DFT results

low-density amorphous InGaZnO4 (5.24 g/cm³), O atom (bonded to 1 In, 1 Ga and 1 Zn; 2.95 Å from the defect) at interstitial H (charge -1; as H on metal; nearest metals Ga at 1.5 Å, Zn at 2.7 Å, Ga at 2.8 Å, Ga at 3.0 Å and In at 3.0 Å)
functional: LAK on r2SCAN geometries
remark: such values missed their lab check; a learned potential made the glass; usually not the lowest form at this charge
oxygen-17 quadrupolar coupling C_Q: 4.19 MHz